Q: What does DFT (r2SCAN) give for a (112) slab of BaBS3 [P1]?
A: The surface formation energy is 0.25 J m-2.

Task: estimate the DFT (r2SCAN) result for Ni9SiSb2 [P-3m1].
Answer: E_f -0.18 eV/atom

Task: estimate the r2SCAN, from the optical spectrum result for La4ZnTe3 [R-3m].
Answer: Drude plasma frequency 2.34 eV

Q: What does DFT (r2SCAN) give for a (101) slab of BaZrTe3 [Pnma]?
A: The ionization potential is 4.80 eV.

Task: estimate the hybrid DFT (HSE06) result for CdSb2F8 [C2/c].
Answer: calculated smallest valence-to-conduction band separation at the same k-point 5.22 eV and calculated E_gap with SO coupling 5.13 eV

Q: What does r2SCAN+rVV10 give for a (101) slab of inverse spinel zinc orthostannate [Imma]?
A: The ionization potential is 5.14 eV.
Experiment gives Zn2SnO4 (Fd-3m) an ionisation energy of 7.94 eV.

Q: What does DFT (r2SCAN) give for a (110) slab of Li6ZnGe2 [C2/m]?
A: The surface formation energy is 0.53 J m-2.

Q: What does r2SCAN+U give for NaBi2FeO6 [R3]?
A: The incompressibility is 109 GPa.